When ordered TaCuSiAs0.5P0.5 in P4mm is calculated with PET-OMat-S (machine-learned potential), the elastic stiffness c44 is 25.59 GPa, the Hill-averaged Poisson ratio is 0.362, the longitudinal wave velocity of the polycrystalline aggregate is 4.830 km s⁻¹, the polycrystalline transverse sound velocity is 2.247 km s⁻¹ and the θ_D from elastic constants is 307.5 K.
We ran SevenNet-0 (machine-learned potential) on ZrTa3O6 in R-3 and found that its elastic stiffness c44 is 47.24 GPa, its ω_max(Γ) of the simulation cell is 628.9 1/cm, its Hill-averaged Poisson ratio is 0.340, its longitudinal wave velocity of the polycrystalline aggregate is 4.431 km s⁻¹, its polycrystalline transverse sound velocity is 2.181 km s⁻¹ and its θ_D from elastic constants is 300.6 K.
When Sn3Si11 in R3m is calculated with PET-OMAD-S (machine-learned potential), the elastic stiffness c44 is 31.12 GPa, the Hill-averaged Poisson ratio is 0.286, the empirically estimated Vickers hardness is 5.449 GPa, the longitudinal wave velocity of the polycrystalline aggregate is 5.901 km s⁻¹, the polycrystalline transverse sound velocity is 3.228 km s⁻¹ and the θ_D from elastic constants is 378.1 K.
We ran PET-OMAD-S (machine-learned potential) on Hf2TaC3 in I4/mmm and found that its elastic stiffness c44 is 137.5 GPa, its Hill-averaged Poisson ratio is 0.224, its longitudinal wave velocity of the polycrystalline aggregate is 5.986 km s⁻¹, its polycrystalline transverse sound velocity is 3.569 km s⁻¹ and its θ_D from elastic constants is 517.6 K.
When Mn3Pb in Pm-3m is calculated with HISS (remark: not the ground state), the elastic stiffness c44 is 23.31 GPa, the max. atomic spin moment m_s is 4.629 μB and the Hill-averaged Poisson ratio is 0.267.
We ran Stillinger-Weber (force field) on ordered Cd0.75Hg0.25S0.75Se0.25 in R3m and found that its elastic stiffness c44 is 31.74 GPa, its Hill-averaged Poisson ratio is 0.261, its longitudinal wave velocity of the polycrystalline aggregate is 4.280 km s⁻¹, its polycrystalline transverse sound velocity is 2.434 km s⁻¹ and its θ_D from elastic constants is 273.3 K.
When TaNbW2 in Fm-3m is calculated with DFT-PBEsol, the elastic stiffness c44 is 70.91 GPa, the Hill-averaged Poisson ratio is 0.354, the longitudinal wave velocity of the polycrystalline aggregate is 4.784 km s⁻¹, the polycrystalline transverse sound velocity is 2.272 km s⁻¹ and the θ_D from elastic constants is 298.9 K.
We ran SevenNet-0 (machine-learned potential) on Mo3Rh2Pt in P4/mmm and found that its elastic stiffness c44 is 86.52 GPa, its Hill-averaged Poisson ratio is 0.409, its longitudinal wave velocity of the polycrystalline aggregate is 5.327 km s⁻¹, its polycrystalline transverse sound velocity is 2.095 km s⁻¹ and its θ_D from elastic constants is 286.1 K.
When Hf4RhAu in P4/mmm is calculated with PET-MAD-S 1.6 (machine-learned potential), the elastic stiffness c44 is 77.66 GPa, the Hill-averaged Poisson ratio is 0.334, the longitudinal wave velocity of the polycrystalline aggregate is 3.664 km s⁻¹, the polycrystalline transverse sound velocity is 1.831 km s⁻¹ and the θ_D from elastic constants is 227.1 K.
We ran DFT-PBEsol on MgScCu2 in Fm-3m and found that its elastic stiffness c44 is 56.61 GPa, its Hill-averaged Poisson ratio is 0.300, its longitudinal wave velocity of the polycrystalline aggregate is 5.255 km s⁻¹, its polycrystalline transverse sound velocity is 2.809 km s⁻¹ and its θ_D from elastic constants is 373.2 K.
When Ti4RuPd in P4/mmm is calculated with DFT-PBEsol, the elastic stiffness c44 is 91.54 GPa, the Hill-averaged Poisson ratio is 0.290, the longitudinal wave velocity of the polycrystalline aggregate is 6.144 km s⁻¹, the polycrystalline transverse sound velocity is 3.339 km s⁻¹ and the θ_D from elastic constants is 448.6 K.
When CrAg3Te4 in P-43m is calculated with DFT-HSE06, the elastic stiffness c44 is 1.13 GPa, the max. atomic spin moment m_s is 3.258 μB, the Hill-averaged Poisson ratio is 0.415, the longitudinal wave velocity of the polycrystalline aggregate is 1.810 km s⁻¹, the polycrystalline transverse sound velocity is 0.691 km s⁻¹ and the θ_D from elastic constants is 71.48 K.